compound & space group & functional & remark & result \\
\hline
Cd$_{3}$ZnSSeTe$_{2}$ & No. 8 & Stillinger-Weber (force field) & - & Hill-averaged shear modulus G$_H$ 26.42 GPa; VRH-averaged elastic modulus E 68.13 GPa; frequency of the highest optical mode at Γ in the computed cell 392.5 cm⁻¹; enthalpy of mixing ΔH$_{mix}$ from the I$\bar{4}$2m end members Cd$_4$SSeTe$_2$ and Zn$_4$SSeTe$_2$ 6.529 meV per atom; VRH Poisson's ratio 0.289; longitudinal sound velocity v$_l$ (polycrystalline) 3.993 km/s \\
IrCu$_3$ & I4/mmm & PET-MAD-S 1.6 (machine-learned potential) & - & Hill-averaged shear modulus G$_H$ 67.77 GPa; VRH-averaged elastic modulus E 181.8 GPa; second-order elastic constant C$_{11}$ 238.0 GPa; second-order elastic constant C$_{12}$ 157.1 GPa; second-order elastic constant C$_{13}$ 172.2 GPa; second-order elastic constant C$_{33}$ 235.5 GPa \\
Hf4GaPC2 & P-6m2 & PET-MAD-S 1.6 (machine-learned potential) & - & Hill-averaged shear modulus G$_H$ 118.2 GPa; VRH-averaged elastic modulus E 283.3 GPa; second-order elastic constant C$_{11}$ 294.7 GPa; second-order elastic constant C$_{12}$ 80.59 GPa; second-order elastic constant C$_{13}$ 83.82 GPa; second-order elastic constant C$_{33}$ 321.8 GPa \\
Ag$_2$SnTe$_3$ & Cmc2$_1$ & PET-OMat-S (machine-learned potential) & - & Hill-averaged shear modulus G$_H$ 10.72 GPa; VRH-averaged elastic modulus E 29.25 GPa; VRH Poisson's ratio 0.365; longitudinal sound velocity v$_l$ (polycrystalline) 2.961 km/s; v$_t$ (polycrystal) 1.365 km/s; Debye temperature derived from elastic moduli 140.6 K \\
Al$_3$P$_2$Bi & P$\bar{4}$m2 & DFT (PBEsol) & - & Hill-averaged shear modulus G$_H$ 31.87 GPa; VRH-averaged elastic modulus E 82.74 GPa; second-order elastic constant C$_{11}$ 111.8 GPa; second-order elastic constant C$_{12}$ 42.42 GPa; second-order elastic constant C$_{13}$ 52.75 GPa; second-order elastic constant C$_{33}$ 95.19 GPa \\
Hf$_2$ZrMoN$_4$ & Pmmm & SevenNet-l3i5 (machine-learned potential) & - & Hill-averaged shear modulus G$_H$ 76.93 GPa; VRH-averaged elastic modulus E 209.9 GPa; VRH Poisson's ratio 0.364; longitudinal sound velocity v$_l$ (polycrystalline) 5.771 km/s; v$_t$ (polycrystal) 2.668 km/s; Debye temperature derived from elastic moduli 396.1 K \\
WAg$_2$Cu & I4/mmm & PET-OMat-S (machine-learned potential) & - & Hill-averaged shear modulus G$_H$ 38.06 GPa; VRH-averaged elastic modulus E 105.0 GPa; second-order elastic constant C$_{11}$ 163.3 GPa; second-order elastic constant C$_{12}$ 141.4 GPa; second-order elastic constant C$_{13}$ 128.3 GPa; second-order elastic constant C$_{33}$ 188.7 GPa \\
Sc$_3$FeRh$_2$ & P4/mmm & DFT (r2SCAN) & doubtful & Hill-averaged shear modulus G$_H$ 41.85 GPa; VRH-averaged elastic modulus E 112.0 GPa; second-order elastic constant C$_{11}$ 160.2 GPa; second-order elastic constant C$_{12}$ 122.7 GPa; second-order elastic constant C$_{13}$ 75.96 GPa; second-order elastic constant C$_{33}$ 170.9 GPa \\